First-principles data

LAK on r2SCAN geometries gives an O atom (bonded to 4 Zn; 3.43 Å from the defect) at interstitial H (charge -1; as H on metal; nearest metals Zn at 1.6 Å, Zn at 1.7 Å, Zn at 2.7 Å, Zn at 2.8 Å and In at 2.8 Å) in indium zinc oxide (amorphous, 1 In per 5 Zn) (remark: such values missed their lab check; a learned potential made the glass; usually not the lowest form at this charge) a quadrupole coupling C_Q of ¹⁷O of 1.98 MHz.

PBEsol + non-self-consistent spin-orbit coupling on rescaled r2SCAN geometries gives a free-standing 1.47 nm diameter [100] nanowire of IrAl [Pm-3m] (38 atoms per repeat, as Al19Ir19, 300 K, current along the wire) (remark: not checked against measurements) a ballistic conductance of 15.7 G₀, a ballistic conductance per cross-sectional area of 0.716 ×10¹⁵ S/m², a ratio to the bulk's ballistic conductance per area of 2.20 and a ratio to the bulk's conductivity (at the same constant relaxation time) of 1.74.